Computed values

Formula  Space group  System  Functional  Distance between germanium and its closest atom in the bulk, charge -1 [angstrom]  Löwdin atomic charge on Ge in the bulk (q = -1) [e]
GaAs  F-43m  Ge on As's site at the Ga core of the perfect 60° dislocation, Burgers vector 1/2⟨110⟩, line along ⟨110⟩, glide plane (111), core structure: glide set, with a 5/7 ring and a single period, one defect per 16.0 Å of line  r2SCAN meta-GGA  2.40  -0.16